monoclinic ZnGa2O2 in #14
functional: r2SCAN+rVV10
ΔHf: -1.40 eV/atom

monoclinic Ca3SiSe5 in #4
functional: r²SCAN
ΔHf: -1.64 eV/atom

orthorhombic Ag2CuF6 in #48
functional: r²SCAN
ΔHf: -1.46 eV/atom

Fe3Co4Al in P4/mbm
functional: r²SCAN
ΔHf: -0.30 eV/atom

tetragonal ordered Hg0.4Zn0.6Te in #122
functional: r2SCAN+rVV10
ΔHf: -0.38 eV/atom

monoclinic SrCaMoTe4 in #10
functional: r2SCAN+rVV10
ΔHf: -1.21 eV/atom

AlHfF7 in P21/c
functional: r2SCAN+rVV10
ΔHf: -4.02 eV/atom

monoclinic IrSiO4 in #4
functional: r²SCAN
ΔHf: -1.91 eV/atom